Calculated properties

Compound  Space group  Case  Functional  Remark  Surface energy [J/m²]
trigonal Zr4CN3  P-3m1, #164  (11-20) slab, d_slab = 6.4 Å  PET-OMat-S (machine-learned potential)  -  2.10
LaScPt2Zn  I-4m2  (100) surface, 4.1 Å film  r2SCAN  -  1.24
MoSi2-type Al2Os  -  (101) slab, d_slab = 8.9 Å  SevenNet-0 (machine-learned potential)  -  1.80
monoclinic ZnCaTeO5  C2/c, #15  (010) slab, d_slab = 9.2 Å  r2SCAN  -  1.77
CaCo2Sn2  I4/mmm  (101) surface, 7.8 Å film  WC  doubtful: it includes the strain energy of another functional's geometry  1.37
scheelite-type VScO4  -  (001) slab, d_slab = 5.3 Å  PBEsol+U  -  0.60
Ti4C2GeSn  P-6m2  (11-20) surface, 6.2 Å film  vdW-DF  doubtful: it includes the strain energy of another functional's geometry  2.11
monoclinic Bi2SO6  C2/c, #15  (001) slab, d_slab = 15.6 Å  HISS  doubtful: it includes the strain energy of another functional's geometry  0.33